[anisotropic Eliashberg theory in PBEsol] ordered Ba0.5Sr0.5SnP [#99]: superconducting temperature by anisotropic Eliashberg theory = 1.4 K
[anisotropic Eliashberg theory in PBEsol] Ra3BaPt2 [#160]: superconducting temperature by anisotropic Eliashberg theory = 0.0 K
[anisotropic Eliashberg theory in PBEsol] CsCl-type YTl: superconducting temperature by anisotropic Eliashberg theory = 0.2 K
[anisotropic Eliashberg theory in PBEsol] C11b NbSi2 [I4/mmm]: superconducting temperature by anisotropic Eliashberg theory = 0.0 K; vs measured: NbSi2 (P6222): superconducting temperature 0.13 K
[anisotropic Eliashberg theory in PBEsol] Ca3GeN [Pm-3m]: superconducting temperature by anisotropic Eliashberg theory = 0.5 K
[anisotropic Eliashberg theory in PBEsol] LiAgAl2 [#123]: superconducting temperature by anisotropic Eliashberg theory = 0.2 K
[anisotropic Eliashberg theory in PBEsol] AuSb2 [#205]: superconducting temperature by anisotropic Eliashberg theory = 0.3 K; vs measured: superconducting temperature 0.58 K
[anisotropic Eliashberg theory in PBEsol] YPt5P [P4/mmm]: superconducting temperature by anisotropic Eliashberg theory = 0.0 K
[anisotropic Eliashberg theory in PBEsol] RaPdCd [#189]: superconducting temperature by anisotropic Eliashberg theory = 0.0 K
[anisotropic Eliashberg theory in PBEsol] Ti3MoC4 [#221]: superconducting temperature by anisotropic Eliashberg theory = 9.5 K
[anisotropic Eliashberg theory in PBEsol] NaBaAu4 [#191]: superconducting temperature by anisotropic Eliashberg theory = 0.0 K
[anisotropic Eliashberg theory in PBEsol] PtCd3 [I4/mmm]: superconducting temperature by anisotropic Eliashberg theory = 0.0 K
[anisotropic Eliashberg theory in PBEsol] Mg2IrH4 [#12]: superconducting temperature by anisotropic Eliashberg theory = 8.7 K
[anisotropic Eliashberg theory in PBEsol] ScOs2Si2 [#139]: superconducting temperature by anisotropic Eliashberg theory = 0.6 K
[anisotropic Eliashberg theory in PBEsol] Mg2Ir3Ge [P-3m1]: superconducting temperature by anisotropic Eliashberg theory = 0.0 K
[anisotropic Eliashberg theory in PBEsol] Ba2AgS2Br2 [#139]: superconducting temperature by anisotropic Eliashberg theory = 0.0 K
[anisotropic Eliashberg theory in PBEsol] RhBe2 [#139]: superconducting temperature by anisotropic Eliashberg theory = 0.3 K; vs measured: RhBe2 (phase not stated): superconducting temperature 1.37 K
[anisotropic Eliashberg theory in PBEsol] Sc2CuZn3 [#166]: superconducting temperature by anisotropic Eliashberg theory = 0.7 K
[anisotropic Eliashberg theory in PBEsol] Lu2TaMoC4 [R-3m]: superconducting temperature by anisotropic Eliashberg theory = 13.1 K
[anisotropic Eliashberg theory in PBEsol] LiLaBe4C4 [P4/mmm]: superconducting temperature by anisotropic Eliashberg theory = 10.2 K
[anisotropic Eliashberg theory in PBEsol] Zr5Os [#12]: superconducting temperature by anisotropic Eliashberg theory = 7.2 K
[anisotropic Eliashberg theory in PBEsol] Pt7Ag [#225]: superconducting temperature by anisotropic Eliashberg theory = 0.3 K
[anisotropic Eliashberg theory in PBEsol] SrAuGeH [P3m1]: superconducting temperature by anisotropic Eliashberg theory = 0.3 K
[anisotropic Eliashberg theory in PBEsol] L21 YPd2In: superconducting temperature by anisotropic Eliashberg theory = 1.1 K
[anisotropic Eliashberg theory in PBEsol] Hf3NbC4 [#221]: superconducting temperature by anisotropic Eliashberg theory = 0.5 K
[anisotropic Eliashberg theory in PBEsol] ScRhBi [#216]: superconducting temperature by anisotropic Eliashberg theory = 0.5 K
[anisotropic Eliashberg theory in PBEsol] Mo2ReTc [#131]: superconducting temperature by anisotropic Eliashberg theory = 17.7 K
[anisotropic Eliashberg theory in PBEsol] LiRh2Ge [#225]: superconducting temperature by anisotropic Eliashberg theory = 0.0 K
[anisotropic Eliashberg theory in PBEsol] Nb2N3 [#115]: superconducting temperature by anisotropic Eliashberg theory = 4.9 K
[anisotropic Eliashberg theory in PBEsol] PdH [P42/mmc]: superconducting temperature by anisotropic Eliashberg theory = 1.1 K; vs measured: PdH (NaCl type, Fm-3m): superconducting temperature 9 K (approximate value)
[anisotropic Eliashberg theory in PBEsol] KBaHg2 [#225]: superconducting temperature by anisotropic Eliashberg theory = 2.1 K
[anisotropic Eliashberg theory in PBEsol] SrMo2N2 [R-3m]: superconducting temperature by anisotropic Eliashberg theory = 9.7 K